Computed values

r2SCAN+rVV10//rev-vdW-DF2 run on the reaction HI* → H* + I* on Rh(111) precovered with 1.9 (Cp) per nm², 1.57 nm² cell (remark: the same calculation in rev-vdW-DF2 missed its lab check on clean surfaces' barriers; the saddle is mainly another motion than the bond's breaking; the slab's lower magnetic state isn't used) finished: forward barrier E_a,fwd, referenced to the adsorbed reactant = 0.03 eV, activation barrier for the back reaction starting from separately adsorbed products = 2.36 eV
RPBE//rev-vdW-DF2 run on reaction HI* → H* + I* on Mo(110) precovered with 2.3 acac per nm², 1.75 nm² cell, acac: acetylacetonate (remark: the layer has a lower arrangement that the search missed; the saddle is mainly another motion than the bond's breaking; the reactant is unbound in this method, so this means little) finished: forward barrier E_a,fwd, referenced to the adsorbed reactant = 0.54 eV
r2SCAN+rVV10//rev-vdW-DF2 run on chlorine loss from adsorbed SiCl₃OH (SiCl₃OH* → SiCl₂OH* + Cl*) on the Mo/Si-terminated (110) slab of tetragonal MoSi₂ (remark: the same calculation in rev-vdW-DF2 missed its lab check) finished: forward barrier E_a,fwd, referenced to the adsorbed reactant = 0.01 eV, transition-state energy relative to the gas-phase reactant = -1.57 eV
RPBE//rev-vdW-DF2 run on the reaction Ru(C2H5)Cp(CO)2* → RuCp(CO)2* + C2H5* on Ru(10-15) precovered with 8.9 NH per nm², 1.69 nm² cell (remark: the reactant is unbound in this method, so this means little) finished: forward barrier E_a,fwd, referenced to the adsorbed reactant = 1.79 eV